formula, symmetry, case, method, remark, result
"t-ZrO2 (110) slab in vacuum (P42/nmc, 6 cation layers)", -, "indexed on a 3.6 × 3.6 × 5.2 Å cell, with 2 × (O added as a peroxide) on each face per 26 Å² cell", one-shot HSE06 on r2SCAN+rVV10 orbitals and geometries, not checked against measurements; the k-mesh can miss a band edge, "χ (bulk CBM, two-surface average) 3.37 eV"
a-In-Zn-O (cation ratio In:Zn = 1:1), -, "Zn atom (bonded to 4 O; 3.80 Å from the defect) at an O vacancy holding one H (charge +1; as H on metal; the missing O was bonded to 4 In; nearest metals In at 2.1 Å, In at 2.2 Å, In at 2.8 Å, Zn at 3.2 Å and In at 3.2 Å)", LAK on r2SCAN geometries, "such values missed their lab check; a learned potential made the glass; includes a lasting rearrangement of the glass; the sign means little, as η is near 1", zinc-67 quadrupolar coupling C_Q 15.5 MHz
bare Ru(0001), -, "reaction [C6H6N]* + Ru(cymene)(chd) → [C6H6N]Ru(cymene)* + chd (Ru(cymene)(chd) = (1,3-cyclohexadiene)(p-cymene)ruthenium) at a full inhibitor layer of aniline (bound by aniline → C6H6N* + ½ H2; 1.9 per nm²), 1.57 nm² cell", optB88-vdW//r2SCAN+rVV10, "not checked against measurements; from a constrained structure, not a true saddle", transition-state energy relative to the separated reactants 1.02 eV; reaction barrier from the adsorbed state 2.33 eV
Al2O3-on-Al0.25Ga0.75N heterostructure with (0001) substrate orientation, -, "N vacancy (charge +1; 1.5 Å into the Al0.25Ga0.75N from the interface at the Ga face (0001) of Al0.25Ga0.75N; nearest its centre are O at 0.1 Å, Al at 1.9 Å and Ga at 2.0 Å) in a stack", PBEsol on HSE06 geometries, atoms' shifts narrowly missed their lab check; one small model of the interface; the glass has partly ordered; includes a wider rearrangement of the stack; atoms move off their sites, "defect-induced initial-state N 1s binding-energy shift averaged over 2 atoms 3.1 Å from the defect center (lower-valued of 2 site types at that distance) 0.17 eV; initial-state ΔBE(N 1s) due to the defect (avg. of 3 atoms, higher ΔBE of 2 site types 3.1 Å from defect center) 0.24 eV; change in N 1s binding energy on introducing the defect (initial-state model, single-atom value, 3rd highest among 3 kinds of site 3.2 Å from the defect centre) -0.05 eV; defect-induced initial-state N 1s binding-energy shift for one atom 3.2 Å from the defect center (2nd highest value among 3 site types at that distance) 0.19 eV; defect-induced N 1s BE shift without final-state effects (one atom 3.2 Å from the defect center, maximum signed value of the 3 site types there) 0.26 eV; defect-induced initial-state O 1s core-level shift for one atom 3.3 Å from the defect center 0.09 eV"
"amorphous mixed oxide of indium, gallium and zinc in the atomic proportions 3:1:2", -, "In atom (bonded to 6 O at 2.10 to 2.36 Å), defect-free, quenched sample 6", HSE06 on r2SCAN geometries, "such values missed their lab check, which had only other elements; a learned potential made the glass", quadrupole coupling constant C_Q of ¹¹⁵In -111 MHz
AlN, P63mc, "Si on Al's site at the threading screw (c-type) dislocation, Burgers vector [0001], line along [0001], lowest core structure found, one defect per 10.0 Å of line", dielectric-dependent r2SCAN hybrid on r2SCAN geometries, the same calculation in r2SCAN missed its lab check in Si, "defect–dislocation binding energy for q = +1, positive for attraction 0.77 eV"
wurtzite GaN with Gd on 16.7% of the cation sites, -, "(0001) film at +1% biaxial strain, one quasi-random Ga40Gd8N48 cell, lowest unconstrained path found for polarization reversal in 48 formula units", DFT (LDA), not checked against measurements, switching barrier E_b 86.9 meV per formula unit
graphite(0001) surface, -, "one impact of a neutral 5 eV Ar atom, incident at 45° from the normal, on a line that passes 1.42 Å from C at the top and 0.43 Å from C at the top, slab at 0 K", r2SCAN molecular dynamics, "not checked against measurements; the total energy wasn't well conserved; one trajectory, not a mean", kinetic energy E_k of Ar after scattering from the surface 2.69 eV; scattered Ar energy normalized to its incident energy 53.8 %
bare TiN(100), -, "RuO4 adsorbed on a full inhibitor layer of thiophene (bound by thiophene → C4H3S* + ½ H2; 3.9 per nm²), less one molecule per cell,, 1.78 nm² cell", transition-state theory on rev-vdW-DF2//r2SCAN+rVV10, not checked against measurements; its electronic state is in doubt; with estimated vibrations, "E_a(molecular desorption, 250 °C) in the Arrhenius rate law 3.97 eV; log10 of the rate coefficient for molecular desorption in s⁻¹ at 150 °C -29.5; log10 of the rate coefficient for molecular desorption in s⁻¹ at 250 °C -20.4; log10 of the rate coefficient for molecular desorption in s⁻¹ at 350 °C -14.3"
[Ti(PO4)(OH)3(H2O)]²⁻ in aqueous solution, -, "distorted octahedral, singlet, ligand bound by 2 phosphoryl O; ligand, in any protonation state: phosphate", B3LYP-D4/C-PCM with no outer waters, -, shortest bond length from Ti to the ligand's phosphoryl O 1.990 Å; longest bond length from Ti to the ligand's phosphoryl O 2.062 Å; smallest Ti–O bond length to a hydroxido ligand 1.855 Å; length of the longest titanium–hydroxide bond 1.876 Å; distance between titanium and the coordinated water oxygen 2.412 Å
an O vacancy near the interface of SiO2 on Si3N4, -, "0.2 Å into the amorphous Si3N4 from interface 1, at a site bonded to 2 Si", DFT-r2SCAN, one site in one model; the glass itself may hold the carrier; the carrier is trapped on other atoms nearby; the same calculation in HSE06 missed its lab check, thermodynamic transition level ε(0/-1) relative to the valence band maximum of amorphous Si3N4 2.70 eV
orthorhombic Pca2_1 ZrO2 with Y and Ti on 6.25% and 3.12% of the cation sites and compensating V_O on 1.56% of the O sites, -, "stress-free, one quasi-random Zr29Y2TiO63 cell", r2SCAN+rVV10, not checked against measurements, unit-cell dimension a 5.265 Å; lattice parameter b 5.081 Å; cell parameter c 5.106 Å
gas-phase ligand exchange Pt(acac)2 + SiH2Cl2 → Pt(acac)Cl + SiH2ClOC(CH3)(CHC(CH3)(O)), -, acac: acetylacetonate, ωB97X-D3(BJ), -, "TS entropy at 298 K and 1 bar relative to separated reactants (singlet pathway, step 2 of 2) -173.5 J/(mol K); ΔZPVE (TS minus isolated reactants, singlet PES, step 2 of 2) 2.4 kJ mol⁻¹"
bimolecular gas-phase abstraction step SiH3 + RhF6 → SiH3F + RhF5, -, -, ωB97X-D3(BJ), -, "bond length r(Rh–F) (reactant 1, reacting bond) 1.81 Å; first-reactant Mayer bond order for the Rh–F bond that undergoes reaction 0.90; net charge on the Rh atom in reactant 1 by Hirshfeld partitioning 1.05 e"
dissociation of adsorbed W(CO) into W* and CO* on W(110), -, -, optB88-vdW//rev-vdW-DF2, the same calculation in rev-vdW-DF2 missed its lab check, activation energy (E_a) relative to the adsorbed reactant state 0.10 eV
gas-phase reaction [ZnMe(OMe)]2 → 2 ZnMe(OMe), -, -, a collision-limit estimate on ωB97M-V//PBE0-D3(BJ), not checked against measurements, "log10(k∞,max/s⁻¹) at 200 °C 0.8; log10(k∞,max/s⁻¹) at 300 °C 3.8; log10(k∞,max/s⁻¹) at 400 °C 6.0"
amorphous In-Ga-Zn oxide (In:Ga:Zn = 1:3:6), -, "O atom (neighbours Ga at 1.86 Å (which has 3 O), Ga at 1.87 Å (4 O), Zn at 1.95 Å (5 O); 3.17 Å from the defect) at an O vacancy (charge +1; the missing O was bonded to 1 In, 1 Ga and 1 Zn; nearest metals Ga at 2.1 Å, In at 2.1 Å, Zn at 2.5 Å, Zn at 3.2 Å and Ga at 3.4 Å)", HSE06 on r2SCAN geometries, not checked against measurements; a learned potential made the glass; this form is never the stable one in HSE06, A_iso(¹⁷O) -56.3 MHz; smallest-magnitude ¹⁷O A-tensor principal component -49.7 MHz; oxygen-17 principal hyperfine parameter A of intermediate magnitude -50.0 MHz; largest-magnitude principal value of the ¹⁷O hyperfine tensor -69.1 MHz
gas-phase dissociation ZnCl2(SMe2)⁻ → ZnCl(SMe2) + Cl⁻, -, -, ωB97M-V//ωB97X-D3(BJ), not checked against measurements, energy change on dissociation at 0 K 1.65 eV
third transition state in the aqueous oxidation of the Ge-S bond of GeH2(OH)-SGeH3 (a cluster model of GeS2) by Br2, -, "3 further explicit waters, etchant at 1 mol/L, multistep oxidation; at this point: H transfer", B3LYP-D4/C-PCM, -, interatomic distance r(Ge-S) for the bond to the departing group 4.371 Å; imaginary frequency magnitude 401 cm-1
gas-phase dissociative ionization e⁻ + GeH3(OtBu) → GeH2(OtBu) + H⁺ + 2 e⁻, -, -, PBE0-D3(BJ)//ωB97X-D3(BJ), not checked against measurements, thermochemical threshold at 0 K 16.98 eV
gas-phase dissociation BBr3(OMe2)⁺ → BBr2(OMe2) + Br⁺, -, -, ωB97M-V//ωB97X-D3(BJ), not checked against measurements, energy change on dissociation at 0 K 6.80 eV
amorphous TiO2 with 4.1 OH/nm², -, "reaction O-H* + Hf(NMe2)4 → O-Hf(NMe2)3* + HNMe2 (Hf(NMe2)4 = tetrakis(dimethylamido)hafnium) at a full inhibitor layer of acetylacetone (enol) (bound by Hacac + OH* → C5H7O2* + H2O; 2.0 per nm²), less one molecule per cell,, 1.46 nm² cell, gas at 10 Pa", transition-state theory on rev-vdW-DF2//r2SCAN+rVV10, not checked against measurements; one patch of a glass that a learned potential made; with estimated vibrations, "E_a(from adsorbed state, 250 °C) in the Arrhenius rate law 0.61 eV; base-10 logarithm of the unimolecular rate constant from the adsorbed state in s⁻¹ at 250 °C 7.2; decadic logarithm of the reverse reaction rate constant, k in s⁻¹, at 250 °C 2.4; log10 of the reaction probability per impingement at T = 250 °C -3.2"
β-silicon nitride, -, "missing N atom next to a Si-on-N antisite, on the N site with 3 Si neighbours at a mean 1.73 Å and the N site with 3 Si neighbours at a mean 1.74 Å, net spin 0 μB at charge +2 and 1 μB at charge +1, in a metastable form at charge +2", DD-r2SCAN, such values missed their lab check, "lattice relaxation energy in charge state +2, starting from the relaxed structure of charge state +1 1.06 eV; mean number of phonons emitted (Huang–Rhys factor) on relaxing in charge state +2 from the charge +1 geometry 24; effective mode energy in charge state +2, one-dimensional +2/+1 configuration coordinate 38 meV; lattice relaxation energy in charge state +1, starting from the relaxed structure of charge state +2 1.16 eV; mean number of phonons emitted (Huang–Rhys factor) on relaxing in charge state +1 from the charge +2 geometry 23; effective mode energy in charge state +1, one-dimensional +2/+1 configuration coordinate 44 meV"
transition structure for gas-phase silyl-group transfer between AlF3 and SiH2Cl2 to form Al(SiHCl2)F2 and HF, -, singlet path, ωB97X-D3(BJ), -, H-F distance (forming bond) 1.03 Å; H–F Mayer bond order (forming bond) 0.66
alpha-aluminium oxide, -, "Cu in an interstitial position, charge 0, spin 1/2, about C1 symmetry", PBEsol on HSE06 geometries, this charge is never the stable one, total spin-up minus spin-down population of the Al atoms 0.28 electrons; total spin-up minus spin-down population of the Cu atoms 0.20 electrons; total spin-up minus spin-down population of the O atoms 0.52 electrons
gaseous ZrCp(OH)2, -, name: (cyclopentadienyl)dihydroxozirconium, ωB97X-D3(BJ), -, ZPE 2.985 eV
monoclinic hafnium dioxide, -, "oxygen–hafnium divacancy, charge -3, spin 1/2, on the O site with 3 Hf at a mean 2.08 Å, about C1 symmetry, nucleus: O with 2 Hf at 1.93 Å, 3.74 Å from the atom with the most spin", DFT-HSE06, -, principal component of A(¹⁷O) with the smallest absolute value -4.30 MHz; oxygen-17 hyperfine interaction tensor eigenvalue with the middle absolute value -4.37 MHz; largest-magnitude principal value of the ¹⁷O hyperfine tensor -8.01 MHz; core-polarization contribution to the ¹⁷O isotropic hyperfine coupling constant 0.82 MHz
"initially bare rutile SnO2(110), after adsorbing 3.1 HCl per nm²", -, "removal of one surface atom as H2O(g), 1.29 nm² cell", HSE06//r2SCAN+rVV10, not checked against measurements; an upper bound; sensitive to the slab's thickness, "ΔE_removal at the most favorable site found, with any ligands drawn from the surface 3.30 eV"
tetragonal (P42/nmc) HfO2 with Ba on 6.25% of the cation sites and compensating vacancies on 3.12% of the O sites, -, "stress-free, one quasi-random Hf30Ba2O62 cell", DFT-r2SCAN, "not checked against measurements; the tetragonal cell is distorted, and is tetragonal only on average", theoretical VBM–CBM gap (counting any defect levels) 4.75 eV
H3PO4-assisted hydrolysis of the Si–N bond in the silicon nitride cluster model Si(NH2)3-NH2 in aqueous solution, -, "3 further explicit waters, etchant at 1 mol/L, associative path", DLPNO-CCSD(T)/CBS//B3LYP-D4 plus ωB97M-V/SMD solvation, this method missed its lab check, "G(TS4) − G(separated reactants) for Si-N cleavage at 25 °C -31.5 kJ mol⁻¹; product-complex free energy at 25 °C, referenced to the free reactants -123.0 kJ mol⁻¹"
L12 Al3Lu, -, -, DFT-PBEsol, not checked against measurements, "square of the Drude plasma energy, (ħω_p)² 37.4 eV²"
HCl + InCl2(PH2)(H2O) → PH3 + InCl3(H2O) (in water), -, "undissociated molecules at 1 mol/L in pure water, no explicit solvent", LC-ωPBE-D3(BJ)/SMD//B3LYP-D4, checked against only a few measurements, G(products) − G(reactants) at 25 °C -51.2 kJ mol⁻¹